wurtzite GaN, (0001) film at +2% biaxial strain, single domain by GGA-PBEsol (remark: not checked against measurements) -> piezoelectric stress coefficient e33 0.97 C/m2, piezoelectric stress coefficient e31 -0.23 C/m2, piezoelectric stress coefficient e15 -0.19 C/m2, piezoelectric stress constant e31,f of a clamped thin film -0.47 C/m2
isolated system of one neutral krypton atom and one neutral technetium atom, lowest electronic state found, relative to the separated-atom limit by scalar-relativistic CCSD(T) (remark: not checked against measurements) -> interatomic potential energy U(r) at r = 3 Å 0.282 eV
atomic I adsorbed on Si-terminated C54-TiSi2(111) by optB88-vdW//rev-vdW-DF2 (remark: the same calculation in rev-vdW-DF2 missed its lab check on binding energies) -> ΔG of adsorption at 200 °C and a pressure of 10 Pa, harmonic adsorbate model -1.46 eV, ΔG of adsorption at 300 °C and a pressure of 10 Pa, harmonic adsorbate model -1.26 eV, ΔG of adsorption at 400 °C and a pressure of 10 Pa, harmonic adsorbate model -1.06 eV
the third intermediate in the aqueous cleavage of the Si-N bond of Si(NHSiH3)2F-NHSiH3 (a cluster model of silicon nitride) by acid hydrolysis with H3O⁺, 3 further explicit waters, etchant at 1 mol/L, associative path; at this point: adduct by ωB97M-V/SMD//B3LYP-D4 -> Wiberg bond index of the Si–N bond to the leaving group 0.44, IAO atomic charge at the Si centre 1.81 e, partial charge on the leaving nitrogen from intrinsic atomic orbital analysis -0.94 e, Wiberg bond index of the newly formed Si–O bond 0.74
bare Cu(111), MoOCl4 adsorbed, 0.88 nm² cell by rev-vdW-DF2//r2SCAN+rVV10 (remark: this method missed its lab check on desorption) -> molecular adsorption energy, E(surface + molecule) − E(surface) − E(molecule) -2.18 eV
B20 rhodium silicide by r2SCAN meta-GGA (remark: not checked against measurements) -> ballistic conductance per unit area across the (001) plane 0.0954 ×10¹⁵ S/m², ballistic conductance per unit area across the (110) plane 0.0981 ×10¹⁵ S/m², ballistic conductance per unit area across the (111) plane 0.0997 ×10¹⁵ S/m², ⟨G/A⟩ in the ballistic limit, averaged over all plane normals 0.0981 ×10¹⁵ S/m²
P-doped wurtzite Al0.67Sc0.33N (2.08% anion substitution), fully relaxed, single Al32Sc16PN47 SQS by r2SCAN+rVV10 (remark: this method missed its lab check) -> electromechanical coupling factor kt² 19.1 %
reaction Ta(CH3)3Cl2* + SiCl3* → Ta(CH3)3Cl* + SiCl4* on the Si-terminated TaSi2(10-12) surface by rev-vdW-DF2 -> transition-state Ta–Cl bond length for the bond being broken 3.34 Å, d(Cl–Si) at the transition state for the incipient bond 2.20 Å, magnitude of the imaginary frequency at the transition state in the rigid-slab approximation 115 cm⁻¹, net atomic Bader charges summed over the adsorbate in the transition state -0.93 e, ZPE difference between transition state and initial state -0.01 eV
monoclinic hafnia in P2_1/c, No. 14, interstitial carbon, charge +3, spin 1/2, about C1 symmetry, nucleus: O with 4 Hf at 2.10 to 2.29 Å, 2.44 Å from the atom with the most spin by HSE06 hybrid DFT (remark: this charge is never the stable one) -> smallest-magnitude principal value of the ¹⁷O hyperfine tensor -15.8 MHz, ¹⁷O HFC principal value A_ii (second largest in magnitude) -15.8 MHz, principal component of A(¹⁷O) with the largest absolute value -35.9 MHz, core correction A_1c to the ¹⁷O Fermi-contact hyperfine coupling 4.95 MHz
reduced-density amorphous InGaZnO4 (ρ = 5.24 g cm⁻³), Ga atom (bonded to 4 O at 1.82 to 1.85 Å), pristine structure from quench run 5 by LAK on r2SCAN geometries (remark: such values missed their lab check; a learned potential made the glass) -> ⁷¹Ga QCC (C_Q) -13.6 MHz
unsupported orthorhombic TiO2(100) film (α-PbO2 type, Pbcn, 6 cation layers), Miller indices referred to a 4.5 × 5.5 × 4.9 Å cell, clean surface by LDA on r2SCAN+rVV10 geometries (remark: not checked against measurements; these methods wrongly put other TiO2 phases below rutile) -> total energy referenced to the bulk rutile structure (space group P42/mnm) 394.0 meV per cation, E_bulk(parent crystal) − E_bulk(rutile, P42/mnm) -28.2 meV per cation
gas-phase reaction Zr(N(CH3)2)4 + cyclo[OSiH2OSiH2] → Zr(OSiH2OSiH2N(CH3)2)(N(CH3)2)3, second reactant: a molecular model of a siloxane ring of two Si; surface modeled: silica by PW6B95-D3(BJ)//ωB97X-D3(BJ) (remark: not checked against measurements; the new group bends back onto the metal, which a surface may not allow) -> ΔH_r(T = 298 K) -195.4 kJ mol⁻¹
AsH3 adsorbed on bare Co(0001), coverage 1.19 per nm², intact by r2SCAN+rVV10 (remark: at best metastable, as a reacted form is lower in r2SCAN+rVV10) -> shortest bond from adsorbate As to surface Co 2.31 Å, largest Δd(As-H) on adsorption -0.005 Å
aluminum nitride, iron dopant on an aluminum site, global-minimum configuration found for each charge state by r2SCAN meta-GGA (remark: not checked against measurements) -> Ω_rel for q = +1 with E_F at the valence-band maximum 1.2 Å³, relaxation volume in charge state +1 with the Fermi level at the conduction band minimum 8.0 Å³, formation energy shift per percent of tensile biaxial (001) strain, q = +1, at E_F = E_V 4 meV/%, strain derivative of the defect formation energy under uniaxial tension along [100], charge state +1, Fermi level at the VBM 1 meV/%
amorphous indium gallium zinc oxide with an atomic ratio of In:Ga:Zn = 2:2:1, O atom (neighbours Ga at 1.85 Å (which has 4 O), Ga at 1.85 Å (4 O), In at 2.15 Å (5 O)), pristine structure from quench run 4 by HSE06 ΔSCF on r2SCAN geometries (remark: not checked against measurements; a learned potential made the glass) -> XPS chemical shift ΔE_b of the O 1s level relative to its mean in the defect-free film 0.39 eV
gas-phase reaction GeH2(AsH3) → GeH2 + AsH3 by a collision-limit estimate on ωB97M(2)//PBE0-D3(BJ) (remark: not checked against measurements) -> upper-bound log10 k(p→∞) at 200 °C, with k in s⁻¹ 9.0, upper-bound log10 k(p→∞) at 300 °C, with k in s⁻¹ 10.2, upper-bound log10 k(p→∞) at 400 °C, with k in s⁻¹ 11.1
gas-phase reaction e + HfH → H⁺ + Hf + 2e by CCSD(T)//ωB97X-D3(BJ) (remark: not checked against measurements; an atom's spin-orbit lowering may be too small) -> thermochemical reaction threshold ΔE(0 K) 16.40 eV
beta-silicon nitride, niobium dopant on a silicon site, charge +1, atom: Si with 4 N at 1.72 to 1.75 Å, 3.0 Å from the defect by HSE06 ΔSCF on r2SCAN geometries (remark: such values missed their lab check; the frozen core may make Si's shifts 10 to 20% too large) -> Si 2p core-electron binding energy shift (ΔCEBE) relative to the pristine lattice 0.58 eV
monocation [Ni(C2H2N3)(H2O)5]⁺ in water solution, octahedral, triplet, ligand bound by 1 ring N; ligand, in any protonation state: 1,2,4-triazole by B3LYP-D4/C-PCM with no outer waters -> O–H bond length for the most positively charged H 0.971 Å, vibrational zero-point energy 453.4 kJ mol⁻¹, number of atoms directly bonded to the nickel atom 6
gallium zinc oxide (amorphous, 5 Ga per 1 Zn), O atom (bonded to 2 Ga and 2 Zn; 3.44 Å from the defect) at an O vacancy holding one H (charge -1; as H on metal; the missing O was bonded to 3 Ga; nearest metals Ga at 1.3 Å, Ga at 2.0 Å, Ga at 2.4 Å, Ga at 3.0 Å and Ga at 3.5 Å) by r2SCAN meta-GGA (remark: such values missed their lab check; a learned potential made the glass; metals trap two of the electrons, and in HSE06 such forms are almost never as stable as charge +1) -> nuclear quadrupole coupling constant C_Q of ¹⁷O -3.53 MHz, asymmetry η_Q of the quadrupole coupling tensor 0.60
hydroxylated monoclinic ZrO2(001), with 7.5 bridging OH per nm², reaction O-H* + Hf(NEtMe)4 → O-Hf(NEtMe)3* + HNEtMe (first ligand exchange), periodic cell with a 1.07 nm² cross section by RPBE//r2SCAN+rVV10 (remark: not checked against measurements) -> adsorption energy E_ads of the reactant (negative = exothermic) 1.81 eV, energy of reaction ΔE_r (reactants and products both separated) 0.64 eV, reaction energy from separated reactants to separated products at the most favorable site found -0.04 eV, relative energy of the adsorbed product state before desorption (separated reactants = 0) 1.44 eV, volatile by-product desorption energy -0.80 eV
the reaction Al(CH3)2* → Al(CH3)* + CH3* on Al/Sc-terminated Al3Sc(111) by harmonic transition-state theory on r2SCAN+rVV10//rev-vdW-DF2 (remark: the same calculation in rev-vdW-DF2 missed its lab check on barriers) -> 200 °C forward rate constant, log10(k/s⁻¹) 4.1, 300 °C forward rate constant, log10(k/s⁻¹) 5.6, 400 °C forward rate constant, log10(k/s⁻¹) 6.6, log10 of the backward rate constant in site⁻¹ s⁻¹ at 300 °C and unit coverages 5.3
N-for-O substitution in amorphous Ga-Zn oxide with 1 Ga to every 1 Zn, site: O, original bonds: O–Ga 1.84 Å, O–Ga 1.86 Å, O–Zn 1.94 Å by HISS (remark: a learned potential made the glass; not checked against measurements, and a related check on crystals missed; one site in one model) -> reaction energy E_r for occupying the vacant O site from ½N2 (charge state going from 0 to -1, electron chemical potential at the CBM, negative if downhill) -0.36 eV, reaction energy E_r for occupying the vacant O site from ½N2 (charge state going from +2 to -1, electron chemical potential at the CBM, negative if downhill) -2.13 eV
gaseous Te(tBu)2⁺, doublet, cation of: bis(tert-butyl)tellurium by ωB97X-D3(BJ) -> Te–C interatomic distance (central atom to ligand) 2.162 Å, bond angle ∠(C–Te–C) 108 °